First-principles data

Crystal, Symmetry, System, Functional, Energy relative to the unstrained cell [meV/atom], "Mean in-plane stress, positive in tension [GPa]"
K2TaNbO6, R3m, "(0001) plane strained biaxially by +4.5%, remaining dimensions unchanged", PBE, 40.02, 9.617